Simulation summary

DFT (PBEsol) run on ordered In0.2Al0.8P (space group I-4m2), V_P[0] (site 2 of 3), 50-atom supercell, elemental reference states finished: formation energy = 4.2 eV
PBEsol+DMFT run on intermetallic Co2Al3 (space group R-3m) finished: largest lasting moment of a d shell in the paramagnet = 0.312 μB, largest instantaneous moment of a d shell = 1.402 μB, mass enhancement of the quasiparticles = 1.583
HSE06 hybrid DFT run on C49 hafnium digermanide(110) slab, 14.7 Å thick layer (remark: doubtful: it includes the strain energy of another functional's geometry) finished: surface energy = 1.6 J/m2
HSE06 hybrid DFT run on CrAsTe (space group Pca21) finished: volume = 22 Å³/atom
WC run on intermetallic MnFe7Pt3Ni3 (space group P4mm) finished: density of states within about 0.4 eV of the Fermi level = 0.871 states/eV per atom, spin polarisation near the Fermi level = -32.33 %, largest spin moment on one atom = 2.958 μB
r2SCAN meta-GGA run on ordered HfTa2.5Nb0.5C3 (space group R3m), middle dopant pair finished: density of states within about 0.4 eV of the Fermi level = 0.389 states/eV per atom, interaction energy of the pair (negative for attraction) = 0.078 eV
DFT (PBEsol) run on intermetallic ZrAgZn2 (space group Fm-3m), Al_Zn, substitution level 1/16 finished: density of states within about 0.4 eV of the Fermi level = 0.437 states/eV per atom
DFT (PBEsol) run on Ag5F4Br(100) slab (space group I4/m), 3.9 Å thick layer finished: electron affinity = 5.1 eV
r²SCAN+SOC run on intermetallic Ta5W (space group P4/mmm) finished: volume = 18 Å³/atom
HSE06 hybrid DFT run on TlSbTeO6(11-20) slab (space group P312), 5.3 Å thick layer finished: electron affinity = 3.7 eV
WC run on Y4Zn3Sn (space group R-3m), (10-10) surface, 4.4 Å film (remark: doubtful: it includes the strain energy of another functional's geometry) finished: surface energy = 1.4 J/m2
r2SCAN meta-GGA run on intermetallic Zr4Ru3Rh (space group Amm2) finished: volume = 18 Å³/atom